formula  symmetry  system  method  remark  result
4H-SiC  -  Mg–Si complex (Mg_Si–Si_C), on the quasi-cubic site of C and the quasi-cubic site of Si, net spin 1 μB at charge +3 and 2 μB at charge +2  HISS  it has rearranged away from the named sites; one charge is never the lowest (negative U); one vibration describes it poorly; such values missed their lab check  Huang-Rhys parameter for charge state +3, from the relaxed geometry of charge state +2 22; effective vibrational energy ħΩ of the charge +3 state along the +3/+2 configuration coordinate 22 meV; Huang-Rhys parameter for charge state +2, from the relaxed geometry of charge state +3 29; effective vibrational energy ħΩ of the charge +2 state along the +3/+2 configuration coordinate 25 meV; full width at half maximum of the emission band at 0 K for electron capture at charge +3 0.30 eV; emission FWHM at 0 K for hole capture in charge state +2 0.28 eV
TiBr4 on Si(111) whose top Si atoms each carry one H  -  molecular adsorption, coverage 0.87 nm⁻²  rev-vdW-DF2//r2SCAN+rVV10  not checked against measurements  adsorption energy, negative when adsorption is favourable -0.36 eV
ZrHfO4  Pc  F–Ga complex (F_O–Ga_Hf), polar orthorhombic phase, Hf and Zr in alternate (001) planes, charge +1, spin 1/2, on the O site with 2 Hf and 1 Zr at a mean 2.11 Å, about C1 symmetry, nucleus: Ga with 5 O at 1.89 to 2.05 Å, part of the defect, 2.02 Å from the atom with the most spin  DFT-HSE06  a lower, rearranged state exists  ⁶⁹Ga quadrupole coupling constant -15.9 MHz; quadrupole asymmetry parameter 0.75; spin density integrated over the atom's Voronoi cell -0.009 electrons; Ns↑ − Ns↓ in the atom's PAW sphere -0.004 electrons; site-projected net spin of p character (PAW sphere) -0.008 electrons
a-InZnO (In:Zn = 1:5)  -  O atom (bonded to 4 Zn; 3.67 Å from the defect) at interstitial H (charge -1; as a hydroxyl; nearest metals Zn at 2.4 Å, Zn at 2.6 Å, Zn at 2.7 Å, Zn at 2.9 Å and Zn at 3.0 Å)  HSE06 on r2SCAN geometries  such values missed their lab check; a learned potential made the glass; it may ionize in a larger cell; metals trap two of the electrons, and in HSE06 such forms are almost never as stable as charge +1  C_Q (e²qQ/h) of ¹⁷O -3.46 MHz
a-InZnO (In:Zn = 1:3)  -  O atom (bonded to 4 Zn at 1.97 to 2.08 Å), non-defective cell, melt-quench realization 6  DFT-r2SCAN  such values missed their lab check; a learned potential made the glass  C_Q (e²qQ/h) of ¹⁷O -2.43 MHz; η (EFG) 0.41
O-vacancy defect near the interface of an amorphous ZrO2 film on amorphous SiO2  -  site in the amorphous SiO2 film, 5.6 Å off interface 2, CN = 2 (Si), electron chemical potential at the a-ZrO2 VBM, with respect to O2 molecules  DFT-r2SCAN  one site in one model; includes a wider rearrangement of the stack; not checked against measurements  formation energy, charge state +1 3.48 eV
InGaZnO4 glass  -  reaction Zn-O + H2 → Zn-H + H-O of one molecule with one Zn-O bond, minimum from a search over such bonds  rev-vdW-DF2 on r2SCAN+rVV10 geometries  barely checked against measurements; a learned potential made the glass; probably about 0.2 eV too low, to judge by coupled cluster on molecules; the search is unsure in glasses with a metal; reducing the cations instead may be far more favourable  barrier height ΔE‡ relative to the infinitely separated molecule and glass 0.79 eV
hydroxylated hexagonal La2O3(0001), with 10.0 OH per nm²  -  Cl atom (in Cl3Si; bonded to Si; one of 3 alike) of reacted SiCl4 (split into Cl3Si (on O) and Cl (on La)), coverage 0.83 per nm²  r2SCAN on r2SCAN+rVV10 geometries  one of several forms of this termination; the surface is metastable, as it has a lower form; other products may be lower  Cl Bader charge (ground state) -0.76 e; spread of initial-state Cl 2p3/2 binding-energy shifts over like sites (maximum minus minimum) 0.14 eV
a-GaZnO (Ga:Zn = 1:5)  -  O atom (bonded to 4 Zn; 3.30 Å from the defect) at an O vacancy holding two H (charge 0; as two H on metals; the missing O was bonded to 4 Zn; nearest metals Zn at 2.0 Å, Zn at 2.1 Å, Zn at 2.4 Å, Zn at 2.8 Å and Zn at 2.9 Å)  LAK on r2SCAN geometries  such values missed their lab check; a learned potential made the glass; includes a lasting rearrangement of the glass  C_Q (e²qQ/h) of ¹⁷O 1.89 MHz
Ru(CO)4 adsorbed on the CO-precovered Al-terminated RuAl(100) surface (7.4 CO/nm²)  -  1.07 nm² of surface per periodic cell  rev-vdW-DF2  a rough estimate, and no saddle  energy cost of forcing the molecule through the layer, with respect to the gas 0.23 eV
MgO  -  B–Li complex (B_Mg–Li_Mg), charge -1, spin 1/2, about Cs symmetry, nucleus: O with 1 B at 1.51 Å, 4 Mg at 2.07 to 2.33 Å and 1 Li at 2.13 Å, 1.51 Å from the atom with the most spin, mean of 2 alike  PBEsol on HSE06 geometries  -  ¹⁷O A_iso -68.2 MHz; ¹⁷O anisotropic hfi parameter (A∥ − a)/2 -5.49 MHz; ¹⁷O NQCC -4.49 MHz; spin density integrated over the atom's Voronoi cell 0.042 electrons
a-InGaO (In:Ga = 1:5)  -  O atom (bonded to 3 Ga at 1.82 to 1.97 Å) (the higher in coupling of 2 such), non-defective cell, melt-quench realization 7  DFT-r2SCAN  such values missed their lab check; a learned potential made the glass  C_Q (e²qQ/h) of ¹⁷O 4.10 MHz; η (EFG) 0.86